{"compound": "diamond cubic silicon", "system": "defect pair of Al at a substitutional site and Au at a substitutional site (AlSi–AuSi), charge -2", "method": "r2SCAN meta-GGA", "remark": "such values missed their lab check; one k-point can split like atoms by about 0.3 eV; the frozen core may make Si's shifts 10 to 20% too large", "initial-state Si 2p core-level binding-energy shift relative to the perfect crystal, averaged over 2 atoms 2.8 Å from the defect center [eV]": -1.00, "Si 2p binding energy shift relative to defect-free bulk in the initial-state approximation (single atom 2.9 Å from the defect centre) [eV]": -1.04, "initial-state Si 2p core-level binding-energy shift relative to the perfect crystal, averaged over 3 atoms 3.1 Å from the defect center [eV]": -0.97, "initial-state Si 2p core-level binding-energy shift relative to the perfect crystal, averaged over 2 atoms 4.0 Å from the defect center [eV]": -0.68, "initial-state Si 2p core-level binding-energy shift relative to the perfect crystal, averaged over 5 atoms 4.1 Å from the defect center [eV]": -0.57, "initial-state Si 2p core-level binding-energy shift relative to the perfect crystal, averaged over 3 atoms 4.6 Å from the defect center [eV]": -0.48}